DFT results

When rhombohedral Sr$_{2}$Mg$_{6}$AgZn (space group No. 166) is calculated with DFT-r2SCAN, the 11 component of the elastic stiffness tensor in Voigt notation is 59.0 GPa, the 12 component of the elastic stiffness tensor in Voigt notation is 16.3 GPa, the 13 component of the elastic stiffness tensor in Voigt notation is 25.5 GPa, the 33 component of the elastic stiffness tensor in Voigt notation is 51.8 GPa, the 44 component of the elastic stiffness tensor in Voigt notation is 30.0 GPa and the 14 component of the elastic stiffness tensor in Voigt notation is -10.7 GPa.

When Pt2Ag2Au3 (space group C2/m) is calculated with DFT-r2SCAN, the 44 component of the elastic stiffness tensor in Voigt notation is 46.9 GPa, the 55 component of the elastic stiffness tensor in Voigt notation is 32.7 GPa, the 66 component of the elastic stiffness tensor in Voigt notation is 24.6 GPa, the 15 component of the elastic stiffness tensor in Voigt notation is -12.1 GPa, the 25 component of the elastic stiffness tensor in Voigt notation is -9.1 GPa and the 35 component of the elastic stiffness tensor in Voigt notation is 17.9 GPa.

We ran DFT-r2SCAN on triclinic Rb$_{2}$Bi(ClO$_{4}$)$_{5}$ (space group No. 2) and found that its 44 component of the elastic stiffness tensor in Voigt notation is 8.7 GPa, its 55 component of the elastic stiffness tensor in Voigt notation is 7.6 GPa, its 66 component of the elastic stiffness tensor in Voigt notation is 7.4 GPa, its 14 component of the elastic stiffness tensor in Voigt notation is -0.3 GPa, its 15 component of the elastic stiffness tensor in Voigt notation is 1.7 GPa and its 16 component of the elastic stiffness tensor in Voigt notation is 0.5 GPa.

We ran r2SCAN+U on trigonal LaCoTeO$_{6}$ (space group No. 149) and found that its 11 component of the elastic stiffness tensor in Voigt notation is 273 GPa, its 12 component of the elastic stiffness tensor in Voigt notation is 127 GPa, its 13 component of the elastic stiffness tensor in Voigt notation is 103 GPa, its 33 component of the elastic stiffness tensor in Voigt notation is 208 GPa, its 44 component of the elastic stiffness tensor in Voigt notation is 62.5 GPa and its 15 component of the elastic stiffness tensor in Voigt notation is -26.6 GPa.

We ran DFT-r2SCAN on Zr2TiNi2Pd2As4 (space group Pm) and found that its 44 component of the elastic stiffness tensor in Voigt notation is 71.7 GPa, its 55 component of the elastic stiffness tensor in Voigt notation is 61.2 GPa, its 66 component of the elastic stiffness tensor in Voigt notation is 73.0 GPa, its 15 component of the elastic stiffness tensor in Voigt notation is -5.1 GPa, its 25 component of the elastic stiffness tensor in Voigt notation is 4.1 GPa and its 35 component of the elastic stiffness tensor in Voigt notation is -9.5 GPa.

We ran r2SCAN+rVV10 on Ba2LaAl2P4 (space group C2/m) and found that its 44 component of the elastic stiffness tensor in Voigt notation is 18.7 GPa, its 55 component of the elastic stiffness tensor in Voigt notation is 24.7 GPa, its 66 component of the elastic stiffness tensor in Voigt notation is 40.0 GPa, its 15 component of the elastic stiffness tensor in Voigt notation is 1.8 GPa, its 25 component of the elastic stiffness tensor in Voigt notation is 3.0 GPa and its 35 component of the elastic stiffness tensor in Voigt notation is 4.9 GPa.

When hexagonal BaPt$_{2}$Cu$_{3}$ (space group No. 191) is calculated with DFT-r2SCAN, the 11 component of the elastic stiffness tensor in Voigt notation is 141 GPa, the 12 component of the elastic stiffness tensor in Voigt notation is 78.4 GPa, the 13 component of the elastic stiffness tensor in Voigt notation is 93.6 GPa, the 33 component of the elastic stiffness tensor in Voigt notation is 219 GPa and the 44 component of the elastic stiffness tensor in Voigt notation is 55.1 GPa.

When tetragonal TiV$_{5}$Sn$_{2}$ (space group No. 115) is calculated with DFT-r2SCAN, the 11 component of the elastic stiffness tensor in Voigt notation is 233 GPa, the 12 component of the elastic stiffness tensor in Voigt notation is 57.5 GPa, the 13 component of the elastic stiffness tensor in Voigt notation is 64.9 GPa, the 33 component of the elastic stiffness tensor in Voigt notation is 210 GPa, the 44 component of the elastic stiffness tensor in Voigt notation is 52.9 GPa and the 66 component of the elastic stiffness tensor in Voigt notation is 49.0 GPa.

We ran DFT-r2SCAN on TaVAl2 (space group P4/mmm) and found that its 11 component of the elastic stiffness tensor in Voigt notation is 189 GPa, its 12 component of the elastic stiffness tensor in Voigt notation is 171 GPa, its 13 component of the elastic stiffness tensor in Voigt notation is 94.0 GPa, its 33 component of the elastic stiffness tensor in Voigt notation is 276 GPa, its 44 component of the elastic stiffness tensor in Voigt notation is 128 GPa and its 66 component of the elastic stiffness tensor in Voigt notation is 155 GPa.

We ran DFT-r2SCAN on tetragonal ordered W$_{0.25}$Mo$_{0.75}$ (space group No. 123) and found that its 11 component of the elastic stiffness tensor in Voigt notation is 511 GPa, its 12 component of the elastic stiffness tensor in Voigt notation is 175 GPa, its 13 component of the elastic stiffness tensor in Voigt notation is 171 GPa, its 33 component of the elastic stiffness tensor in Voigt notation is 514 GPa, its 44 component of the elastic stiffness tensor in Voigt notation is 115 GPa and its 66 component of the elastic stiffness tensor in Voigt notation is 116 GPa.

We ran DFT-r2SCAN on tetragonal WCo$_{2}$Ni (space group No. 139) and found that its 11 component of the elastic stiffness tensor in Voigt notation is 303 GPa, its 12 component of the elastic stiffness tensor in Voigt notation is 139 GPa, its 13 component of the elastic stiffness tensor in Voigt notation is 186 GPa, its 33 component of the elastic stiffness tensor in Voigt notation is 337 GPa, its 44 component of the elastic stiffness tensor in Voigt notation is 184 GPa and its 66 component of the elastic stiffness tensor in Voigt notation is 162 GPa.

When tetragonal Pd$_{12}$In$_{3}$Bi (space group No. 123) is calculated with DFT-r2SCAN, the 11 component of the elastic stiffness tensor in Voigt notation is 183 GPa, the 12 component of the elastic stiffness tensor in Voigt notation is 148 GPa, the 13 component of the elastic stiffness tensor in Voigt notation is 140 GPa, the 33 component of the elastic stiffness tensor in Voigt notation is 185 GPa, the 44 component of the elastic stiffness tensor in Voigt notation is 65.5 GPa and the 66 component of the elastic stiffness tensor in Voigt notation is 66.7 GPa.

When rhombohedral Y$_{3}$MgAu$_{4}$ (space group No. 166) is calculated with DFT-r2SCAN, the 11 component of the elastic stiffness tensor in Voigt notation is 126 GPa, the 12 component of the elastic stiffness tensor in Voigt notation is 80.3 GPa, the 13 component of the elastic stiffness tensor in Voigt notation is 60.7 GPa, the 33 component of the elastic stiffness tensor in Voigt notation is 131 GPa, the 44 component of the elastic stiffness tensor in Voigt notation is 19.8 GPa and the 14 component of the elastic stiffness tensor in Voigt notation is 10.0 GPa.

When tetragonal Sr$_{2}$IrN$_{2}$ (space group No. 139) is calculated with DFT-r2SCAN, the 11 component of the elastic stiffness tensor in Voigt notation is 120 GPa, the 12 component of the elastic stiffness tensor in Voigt notation is 46.2 GPa, the 13 component of the elastic stiffness tensor in Voigt notation is 41.7 GPa, the 33 component of the elastic stiffness tensor in Voigt notation is 206 GPa, the 44 component of the elastic stiffness tensor in Voigt notation is 33.1 GPa and the 66 component of the elastic stiffness tensor in Voigt notation is 53.7 GPa.

When monoclinic RhTi$_{2}$Te$_{4}$ (space group No. 12) is calculated with DFT-r2SCAN, the 44 component of the elastic stiffness tensor in Voigt notation is 47.5 GPa, the 55 component of the elastic stiffness tensor in Voigt notation is 41.0 GPa, the 66 component of the elastic stiffness tensor in Voigt notation is 37.3 GPa, the 15 component of the elastic stiffness tensor in Voigt notation is -9.2 GPa, the 25 component of the elastic stiffness tensor in Voigt notation is 11.8 GPa and the 35 component of the elastic stiffness tensor in Voigt notation is 20.4 GPa.

We ran DFT-r2SCAN on orthorhombic lanthanum disulphide (space group No. 62) and found that its 44 component of the elastic stiffness tensor in Voigt notation is 33.9 GPa, its 55 component of the elastic stiffness tensor in Voigt notation is 48.2 GPa and its 66 component of the elastic stiffness tensor in Voigt notation is 35.1 GPa.

When SrZnGaAl2 (space group I4mm) is calculated with DFT-r2SCAN, the 11 component of the elastic stiffness tensor in Voigt notation is 126 GPa, the 12 component of the elastic stiffness tensor in Voigt notation is 28.5 GPa, the 13 component of the elastic stiffness tensor in Voigt notation is 33.2 GPa, the 33 component of the elastic stiffness tensor in Voigt notation is 133 GPa, the 44 component of the elastic stiffness tensor in Voigt notation is 63.8 GPa and the 66 component of the elastic stiffness tensor in Voigt notation is 48.2 GPa.

We ran DFT-r2SCAN on cubic Nd$_{3}$Cu$_{3}$Sb$_{4}$ (space group No. 220) and found that its 11 component of the elastic stiffness tensor in Voigt notation is 150 GPa, its 12 component of the elastic stiffness tensor in Voigt notation is 42.8 GPa and its 44 component of the elastic stiffness tensor in Voigt notation is 52.3 GPa.

We ran r2SCAN+rVV10 on orthorhombic La$_{5}$Ge$_{2}$P$_{2}$ (space group No. 64) and found that its 11 component of the elastic stiffness tensor in Voigt notation is 126 GPa, its 12 component of the elastic stiffness tensor in Voigt notation is 37.4 GPa, its 13 component of the elastic stiffness tensor in Voigt notation is 41.4 GPa, its 22 component of the elastic stiffness tensor in Voigt notation is 126 GPa, its 23 component of the elastic stiffness tensor in Voigt notation is 37.6 GPa and its 33 component of the elastic stiffness tensor in Voigt notation is 121 GPa.

When hexagonal Y$_{3}$NiAl$_{3}$Ge$_{2}$ (space group No. 189) is calculated with DFT-r2SCAN, the 11 component of the elastic stiffness tensor in Voigt notation is 146 GPa, the 12 component of the elastic stiffness tensor in Voigt notation is 58.8 GPa, the 13 component of the elastic stiffness tensor in Voigt notation is 61.2 GPa, the 33 component of the elastic stiffness tensor in Voigt notation is 186 GPa and the 44 component of the elastic stiffness tensor in Voigt notation is 94.4 GPa.

We ran DFT-r2SCAN on trigonal Mg$_{2}$ZnAs$_{2}$ (space group No. 156) and found that its 11 component of the elastic stiffness tensor in Voigt notation is 123 GPa, its 12 component of the elastic stiffness tensor in Voigt notation is 46.9 GPa, its 13 component of the elastic stiffness tensor in Voigt notation is 32.2 GPa, its 33 component of the elastic stiffness tensor in Voigt notation is 104 GPa, its 44 component of the elastic stiffness tensor in Voigt notation is 23.0 GPa and its 14 component of the elastic stiffness tensor in Voigt notation is -9.8 GPa.

We ran DFT-r2SCAN on orthorhombic La$_{2}$MnIr$_{2}$ (space group No. 71) and found that its 11 component of the elastic stiffness tensor in Voigt notation is 150 GPa, its 12 component of the elastic stiffness tensor in Voigt notation is 70.0 GPa, its 13 component of the elastic stiffness tensor in Voigt notation is 83.7 GPa, its 22 component of the elastic stiffness tensor in Voigt notation is 151 GPa, its 23 component of the elastic stiffness tensor in Voigt notation is 62.4 GPa and its 33 component of the elastic stiffness tensor in Voigt notation is 149 GPa.

When monoclinic BaZnMnF$_{7}$ (space group No. 14) is calculated with r2SCAN+U, the 46 component of the elastic stiffness tensor in Voigt notation is -6.6 GPa.

We ran DFT-r2SCAN on rhombohedral CaIr(BO$_{3}$)$_{2}$ (space group No. 148) and found that its 15 component of the elastic stiffness tensor in Voigt notation is -14.2 GPa.